Formula	Space group	System	Method	Quadrupole coupling eQVzz/h of ²⁵Mg [MHz]	Field-gradient asymmetry η	Net spin on the atom (in its Voronoi cell) [electrons]	Net s spin on the atom (in its PAW sphere) [electrons]
MgO	Fm-3m	point defect Os(Mg), charge +1, spin 1/2, about D4h symmetry, nucleus: Mg with 6 O at 2.07 to 2.13 Å, 3.02 Å from the atom with the most spin, mean of 4 alike	HSE06	-1.73	0.36	0.002	0.001